N2 adsorbed on CH2CHCHCH2-precovered Mo(110) with 1.8 CH2CHCHCH2 per nm², in-plane cell area 1.12 nm²
functional: optB88-vdW//rev-vdW-DF2
remark: the same calculation in rev-vdW-DF2 missed its lab check on clean surfaces; the layer has a lower arrangement that the search missed
surface binding energy of the adsorbate, Eb (negative if bound): -1.50 eV
change in adsorption energy relative to the clean surface (positive = weaker binding): 0.00 eV

BCl3/α-cristobalite SiO2(101) with 4.9 NH2 nm⁻², adsorbed without dissociation, 0.61/nm²
functional: rev-vdW-DF2//r2SCAN+rVV10
remark: not checked against measurements; the surface is metastable, as it has a lower form
adsorption energy, negative when adsorption is favourable: -1.51 eV

atomic I adsorbed on Ir(111) precovered with 7.8 CO per nm², 1.03 nm² cell
functional: rev-vdW-DF2
remark: this method missed its lab check on clean surfaces; the layer rearranges into a higher form than its reference, and a lower one may exist
surface binding energy of the adsorbate, Eb (negative if bound): -2.72 eV
change in adsorption energy relative to the clean surface (positive = weaker binding): 0.41 eV

cyclo[C(CH3)(SiI3)CHCHCHCH] adsorbate on Si-terminated ZrSi2(021), Miller indices for c < a < b
functional: r2SCAN+rVV10//rev-vdW-DF2
remark: the same calculation in rev-vdW-DF2 missed its lab check
surface binding energy of the adsorbate, Eb (negative if bound): -1.40 eV
energy of formation from CH4(g), SiH4(g), HI(g) and H2(g): 3.77 eV